| formula | symmetry | case | method | remark | result |
|---|---|---|---|---|---|
| Al substituting for Si at the (112)[1-10] symmetric tilt grain boundary in C11b WSi2 | - | substituting on the most compressed Si site, one solute atom per 0.82 nm² | DFT (r2SCAN) | not checked against measurements | solute segregation energy, referenced to a substitutional site in bulk WSi$_{2}$ (negative values favour segregation) 0.06 eV |
| adsorbate-free Si(100) with p(2×2) dimer buckling | - | reaction SiCl4 → SiCl3* + Cl*, slab cell with a surface area of 1.18 nm² | optB88-vdW//r2SCAN+rVV10 | not checked against measurements; the path was followed in a higher electronic state | energy of the adsorbed products relative to the separated reactants -2.31 eV |
| rutile SnO$_{2}$ | P4$_{2}$/mnm | N substituting for O ($\mathrm{N_{O}}$), charge +1, spin 1, about Cs symmetry, nucleus: Sn with 6 O at 2.05 to 2.11 Å, 4.96 Å from the atom with the most spin, mean of 2 alike | hybrid DFT (HSE06) | this charge is never the stable one | integrated spin magnetization in the atom's Voronoi volume 0.000 electrons; d-projected spin magnetization within the atom's PAW sphere 0.001 electrons |
| strontium–barium neutral-atom pair in isolation | - | different orbitals for different spins, lowest state found | scalar-relativistic ωB97M-V | unlike r2SCAN's | number of spin-up minus spin-down electrons with the atoms 3.5 Å apart 0.00 |
| initially bare Ge(100), with buckled dimers (p(2×2)), after adsorbing 9.4 Br per nm² | - | removal of one surface atom as GeBr3(g), 1.28 nm² cell | HSE06//r2SCAN+rVV10 | not checked against measurements; a rebuilt layer, which a real surface needn't reach; an upper bound | removal energy at the easiest site found, with any ligands taken from the surface 1.25 eV |
| alpha-Ti | - | Ti-vacancy-assisted migration of Ti-site Ag, path: the lowest for long-range travel within one plane | DFT-PBEsol | a rival form or path lies close; this method missed its lab check | pressure derivative of the migration barrier, dE_m/dP 0.7 Å^3; slope of migration energy vs. tensile biaxial strain in the (001) plane -33 meV/%; min. dE_m/dε over orientations (uniaxial stress ∥ [100], tensile ε > 0) -51 meV/%; largest (most positive) strain coefficient of the migration energy among orientations, under uniaxial tension along [100] 73 meV/% |
| amorphous Ga-Zn oxide (Ga:Zn = 1:1) | - | O atom (neighbours Ga at 1.82 Å (which has 3 O), Ga at 1.88 Å (4 O), Zn at 2.04 Å (4 O); 3.07 Å from the defect) at an O vacancy (charge +1; the missing O was bonded to 2 Ga and 1 Zn; nearest metals Ga at 1.9 Å, Zn at 2.2 Å, Ga at 2.9 Å, Ga at 3.0 Å and Ga at 3.6 Å) | HSE06 on r2SCAN geometries | a learned potential made the glass; this form is never the stable one in HSE06 | s-orbital spin population in the atom's PAW sphere 0.006 electrons; atomic p spin population (PAW sphere) 0.077 electrons |
| amorphous indium gallium zinc oxide (In:Ga:Zn = 2:3:1 in atomic ratio) with interstitial chlorine | - | charge -1, as a chloride ion, with Cl bonded to In at 2.56 Å, In at 2.74 Å | DFT (r2SCAN) | a learned potential made the glass | harmonic frequency of the defect's highest localized mode with the host clamped 246 cm^-1; Bader effective charge of that Cl -0.68 e |
| macedonite (PbTiO$_{3}$) | - | Y substituting for Pb ($\mathrm{Y_{Pb}}$), using elemental reference phases for the atomic chemical potentials | hybrid DFT (HSE06) | a hybrid suits this metal reservoir poorly; not checked against measurements | defect formation energy E^f for a mid-gap Fermi level -6.29 eV; q minimizing the formation energy E$_{f}$(q) at E$_{F}$ = E$_{g}$/2 above the VBM 1 e; formation energy (charge +1, Fermi level at VBM) -7.86 eV; formation energy (charge 0, Fermi level at VBM) -5.02 eV |
| ordered Hf$_{0.5}$Zr$_{0.5}$O$_{2}$ | Pc | complex formed by N substituting for O and an O vacancy ($\mathrm{N_{O}}$–$\mathrm{V_{O}}$), orthorhombic (polar), alternating (001) atomic layers of Hf and Zr, defect charge -1, site 1 bond lengths O–Hf 2.12–2.24 Å (×2) and O–Zr 2.15–2.26 Å (×2), site 2 bond lengths O–Hf 2.13–2.25 Å (×2) and O–Zr 2.13–2.26 Å (×2) | DFT (r2SCAN) | - | Bader charge of one O atom 3.9 Å from the defect center -1.34 e; Bader charge of one O atom 4.9 Å from the defect center -1.33 e; Bader charge of one O atom 5.1 Å from the defect center -1.32 e |
| wurtzite AlN | P63mc | interstitial N next to interstitial N, in its lowest form at each charge | hybrid DFT (HSE06) | not checked against measurements | (+1/0) charge transition level above the VBM at -1.5% hydrostatic volume change 2.661 eV; (+1/0) charge transition level above the VBM at +1.5% hydrostatic volume change 2.678 eV; thermodynamic transition level ε(+1/0) relative to the valence band maximum under -2% biaxial strain in the (001) plane 2.403 eV; thermodynamic transition level ε(+1/0) relative to the valence band maximum under +2% biaxial strain in the (001) plane 2.905 eV; Fermi level above E$_{V}$ at which the stable charge state changes between +1 and 0, for the lowest-energy defect orientation at -1% strain under uniaxial stress along [100] 2.680 eV; Fermi level above E$_{V}$ at which the stable charge state changes between +1 and 0, for the lowest-energy defect orientation at +1% strain under uniaxial stress along [100] 2.744 eV |
| monoclinic HfO$_{2}$ | P2$_{1}$/c | complex formed by Si substituting for Hf and an O vacancy ($\mathrm{Si_{Hf}}$–$\mathrm{V_{O}}$), charge +1, spin 1/2, on the O site with 3 Hf at a mean 2.08 Å, about C1 symmetry, nucleus: O with 1 Si at 1.72 Å and 3 Hf at 2.23 to 2.58 Å, 3.86 Å from the atom with the most spin | hybrid DFT (HSE06) | this charge is never the stable one | principal component of A(¹⁷O) with the smallest absolute value -16.3 MHz; ¹⁷O A-tensor eigenvalue of intermediate magnitude -16.8 MHz; principal component of A(¹⁷O) with the largest absolute value -29.4 MHz; core-polarisation term of the isotropic ¹⁷O HFCC 2.71 MHz |
| ZrAl | Cmcm | native Zr interstitial ($\mathrm{Zr_{i}}$) | RPBE | the same calculation in r2SCAN missed its lab check on diffusion in compounds; its lowest form is Zr on Al's site plus Al interstitial | migration energy along the c axis 0.92 eV; activation energy for diffusion along c (formation + migration), stoichiometric crystal at 300 °C 4.23 eV; migration energy along c, referenced to the lowest-energy metastable state on the migration path 0.62 eV |
| rhombohedral YOF | - | Hf substituting for Y ($\mathrm{Hf_{Y}}$) | DFT (r2SCAN) | the spin is unsure | number of singly occupied orbitals in the +1 charge state 0.0; number of singly occupied orbitals in the 0 charge state 1; number of singly occupied orbitals in the -1 charge state 0.0 |
| MoF$_{6}$* + Zn* → MoF$_{5}$* + ZnF* step on the (110) surface of Mo | - | - | rev-vdW-DF2 | this method puts whole depositions too far uphill; an adsorbed state has a lower form, perhaps behind a barrier | reaction energy relative to isolated adsorbed species, without coadsorbate interactions -1.56 eV |
| gas-phase ion-pair formation e⁻ + BCl2(StBu) → BCl2⁻ + StBu⁺ (rearranged) + e⁻ | - | - | B2GP-PLYP-D3(BJ)//ωB97X-D3(BJ) | not checked against measurements | 0 K thermochemical threshold energy 9.50 eV |